First-principles data

## La8Sc2Sb2SeS3 (No. 12), in the La8Al2Sb2SeS3 lattice
PBEsol results
DOS within ~0.4 eV of EF: 1.194 states/eV per atom

## Sc2Ni2Ge3 (scandium nickel germanide) (No. 63), under biaxial strain of -1.5% in the (001) plane
r²SCAN results
DOS within ~0.4 eV of EF: 0.434 states/eV per atom
strain energy per atom: 5.541 meV/atom
avg. in-plane stress (+ = tension): -3.812 GPa

## Co-Ni-In compound Co3NiIn12 (No. 38)
SG4 results
DOS within ~0.4 eV of EF: 0.466 states/eV per atom

## HfZrV6Ge4 (hafnium zirconium vanadium germanide) (No. 38)
HISS results
remark: doubtful: the average over energy may be far from the value at the Fermi level itself, and can even change the other way
DOS within ~0.4 eV of EF: 0.254 states/eV per atom

## Nb-Co compound Nb7Co6 (No. 166), P = 8 GPa
r²SCAN results
DOS within ~0.4 eV of EF: 0.963 states/eV per atom

## Re2Sn3Te10 (rhenium tin telluride) (No. 164)
r2SCAN+rVV10 results
DOS within ~0.4 eV of EF: 0.682 states/eV per atom

## vanadium pentasulfide (V2S5) (No. 11), [010] axis strained by +1%, remaining dimensions unchanged
r2SCAN+D3(BJ) results
DOS within ~0.4 eV of EF: 0.183 states/eV per atom

## Li-In-Sc-Ni compound Li3InSc8Ni4 (No. 139)
PBEsol results
DOS within ~0.4 eV of EF: 0.835 states/eV per atom

## In5GaN5As (Cm), -2% biaxial strain in the (001) plane
PBEsol results
DOS within ~0.4 eV of EF: 0.078 states/eV per atom
strain energy per atom: 8.202 meV/atom
avg. in-plane stress (+ = tension): -3.973 GPa

## Sc9In2GaN3 (P-3m1), on the lattice of Ti9In2GaN3
WC results
DOS within ~0.4 eV of EF: 0.371 states/eV per atom

## TaSn3Se8 (P-3m1), on the lattice of TaSn3S8
HSE06+D3(BJ) results
DOS within ~0.4 eV of EF: 0.136 states/eV per atom

## Fe9O10 (iron oxide) (No. 2)
vdW-DF-C09 results
remark: not the ground state
DOS within ~0.4 eV of EF: 0.692 states/eV per atom
spin polarization P close to the Fermi level: -52.50 %
largest atomic spin magnetic moment: 3.763 μB

## Ni12AlSb3 (nickel aluminum antimonide) (No. 123), in the Ni12AlAs3 lattice
vdW-DF-C09 results
DOS within ~0.4 eV of EF: 0.608 states/eV per atom

## V2Pt2Se5Te3 (No. 156), in the Ta2Pt2Se5Te3 lattice
LDA results
remark: doubtful: the average over energy may be far from the value at the Fermi level itself, and can even change the other way
DOS within ~0.4 eV of EF: 0.613 states/eV per atom

## Mn-Co compound MnCo15 (No. 221)
r²SCAN results
DOS within ~0.4 eV of EF: 0.983 states/eV per atom
spin polarization P close to the Fermi level: -71.25 %
largest atomic spin magnetic moment: 3.426 μB

## In-Pd-Sn-Pb compound In4Pd6SnPb (No. 12), under biaxial strain of +1% in the (100) plane
GAM results
DOS within ~0.4 eV of EF: 0.312 states/eV per atom

## Ti9Al3CN2 (P-3m1)
r²SCAN results
DOS within ~0.4 eV of EF: 0.857 states/eV per atom

## Nb2Mn3Au (P63/mmc)
LDA results
DOS within ~0.4 eV of EF: 1.029 states/eV per atom

## Ru6Co4CuNi (P3m1)
PBEsol results
DOS within ~0.4 eV of EF: 0.952 states/eV per atom
spin polarization P close to the Fermi level: -25.28 %
largest atomic spin magnetic moment: 1.756 μB

## Ni-Pd-Au-Sn compound NiPd3Au2Sn8 (No. 6)
PBEsol results
DOS within ~0.4 eV of EF: 0.365 states/eV per atom

## MgCd3Nb4Bi4 (Amm2)
r²SCAN results
remark: doubtful
DOS within ~0.4 eV of EF: 0.475 states/eV per atom

## Co-Cu-Ni-Al compound Co2Cu3NiAl6 (No. 6)
r²SCAN results
DOS within ~0.4 eV of EF: 0.365 states/eV per atom

## Ta2Pt2GeSi (No. 26)
vdW-DF2 results
DOS within ~0.4 eV of EF: 0.557 states/eV per atom

## Ni-Au compound Ni3Au4 (No. 139), spin polarisation off
mBEEF results
DOS within ~0.4 eV of EF: 1.129 states/eV per atom

## HfNbS4 (hafnium niobium sulfide) (No. 164)
r2SCAN+rVV10 results
DOS within ~0.4 eV of EF: 0.341 states/eV per atom

## Pt-Rh-Al compound Pt3Rh2Al (No. 65)
vdW-DF-cx results
DOS within ~0.4 eV of EF: 1.114 states/eV per atom

## Zr3Ti2Si3 (zirconium titanium silicide) (No. 63), under biaxial strain of +1% in the (100) plane
PBEsol results
DOS within ~0.4 eV of EF: 0.897 states/eV per atom
strain energy per atom: 1.443 meV/atom
avg. in-plane stress (+ = tension): 1.398 GPa

## FeCoPd4Si10 (C2/m)
PBEsol results
DOS within ~0.4 eV of EF: 0.462 states/eV per atom
spin polarization P close to the Fermi level: 0.67 %
largest atomic spin magnetic moment: 0.212 μB

## LaY3Ag4O4 (lanthanum yttrium silver oxide) (No. 107)
AM05 results
DOS within ~0.4 eV of EF: 0.240 states/eV per atom

## CrPt5 (Pm), +1.2% uniaxial strain along [010]
HSE03 results
DOS within ~0.4 eV of EF: 0.653 states/eV per atom
largest atomic spin magnetic moment: 3.472 μB
strain energy per atom: 2.392 meV/atom
uniaxial tensile stress (negative in compression): 4.098 GPa

## Mn-Ir-Rh compound Mn2Ir5Rh5 (No. 47), +4.5% shear deformation between [010] and [100]
PBEsol results
DOS within ~0.4 eV of EF: 1.042 states/eV per atom
spin polarization P close to the Fermi level: 21.91 %
largest atomic spin magnetic moment: 2.552 μB
strain energy per atom: 20.17 meV/atom
shearing stress (τ): 10.51 GPa

## TiNbO4 (C2/m)
r²SCAN results
DOS within ~0.4 eV of EF: 0.564 states/eV per atom